First-principles data

cubic TiCoNiZn [F-43m] | DFT-LDA | volume 11.5 Å³ per atom
Cu2MnSiSSe3 [Cm] | PET-OMat-S (machine-learned potential) (remark: without LO-TO splitting) | highest zone-center phonon 434 cm⁻¹